First-principles data

| Compound | Symmetry | Functional | Remark | Formation energy [eV/atom] |
|---|---|---|---|---|
| Mg2HgSe3 | C2/m | GGA-PBEsol | - | -0.8 |
| MoVBr6 | R-3, rhombohedral | r2SCAN meta-GGA | - | -1.0 |
| Ni3Nb5 | P4/mmm, tetragonal | r2SCAN meta-GGA | - | -0.1 |
| Hg2Cd2SeTe3 | P1, triclinic | TM | doubtful: it includes the strain energy of another functional's geometry | -0.2 |
| Cd2SrCl6 | C2/m, monoclinic | vdW-DF3-opt1 | doubtful: it includes the strain energy of another functional's geometry | -1.7 |
| ZnAg2SiS2Te2 | C2, monoclinic | GGA-PBEsol | - | -0.2 |
| Co6HfGe4 | P-6m2 | PET-OMat-S (machine-learned potential) | - | -0.3 |
| NiCuLaGe2 | I-4m2, tetragonal | GGA-PBEsol | - | -0.7 |